Computed values

When TlPbSF (No. 160) is calculated with r2SCAN with spin-orbit coupling, the αR (VBM, r2SCAN) is 0.21 eV Å and the valley splitting at the valence band maximum (r2SCAN) is 0.000 meV.
When wurtzite InP (No. 186) is calculated with r2SCAN with spin-orbit coupling, the αR (VBM, r2SCAN) is 0.00 eV Å and the valley splitting at the valence band maximum (r2SCAN) is 0.000 meV.
We ran r2SCAN with spin-orbit coupling on ZnIn2Te4 (No. 82) and found that its αR (VBM, r2SCAN) is 0.21 eV Å and its valley splitting at the valence band maximum (r2SCAN) is 0.000 meV.
When Pb3InSe3Cl (R3m) is calculated with r2SCAN with spin-orbit coupling, the αR (VBM, r2SCAN) is 1.44 eV Å and the valley splitting at the valence band maximum (r2SCAN) is 0.000 meV.
We ran r2SCAN with spin-orbit coupling on PbHfO3 (No. 38) and found that its αR (VBM, r2SCAN) is 0.16 eV Å and its valley splitting at the valence band maximum (r2SCAN) is 0.000 meV.